Compound  Case  Functional  Remark  s-like net spin within the atom's PAW radius [electrons]  p spin population ρ$_{p}$ inside the atom's PAW sphere [electrons]
low-density non-crystalline InGaZnO$_{4}$ (mass density 5.24 g/cm³)  O atom (neighbours Zn at 1.95 Å (which has 4 O), Zn at 1.97 Å (4 O), In at 2.12 Å (6 O), In at 2.37 Å (6 O); 2.49 Å from the defect) at interstitial H (charge 0; as H on metal; nearest metals Zn at 1.8 Å, In at 2.4 Å, Zn at 2.6 Å, In at 2.7 Å and Zn at 2.8 Å)  LAK on r²SCAN geometries  a learned potential made the glass; the structure isn't a minimum in HSE06; this form is never the stable one in HSE06  0.004  0.097